Calculated properties

Formula  Space group  Method  Co quadrupolar coupling constant C$_Q$ (absolute value) [MHz]  Highest NQR transition frequency for Co [MHz]  Electric field gradient (EFG) V$_{zz}$ at rhodium nuclei [×10²¹ V/m²]  Quadrupole asymmetry parameter for rhodium
Bi2CoRhO6  P21/c  r2SCAN+U  102  21.8  -2.67  0.73